Simulation summary

Q: What does r2SCAN molecular dynamics give for the recoil ejection of Ga from the surface of rearranged form of bare β-Ga2O3(010) (kick 50° from the outward normal at a random open azimuth to the Ga atom, which has 4 Ga-O bonds to the surface and lies 0.29 Å below the highest atom, 1.37 nm² cell at 0 K, one trajectory after a recoil of 20.55 eV)?
A: The force pulling the Ga atom back toward the surface at 11.1 fs is 3.12 eV/Å, the force pulling the Ga atom back toward the surface at 23.45 fs is 2.84 eV/Å, the force pulling the Ga atom back toward the surface at 35.25 fs is 1.44 eV/Å, the force pulling the Ga atom back toward the surface at 49.18 fs is 1.48 eV/Å, the force pulling the Ga atom back toward the surface at 65.44 fs is 1.08 eV/Å and the force pulling the Ga atom back toward the surface at 80.62 fs is 1.01 eV/Å.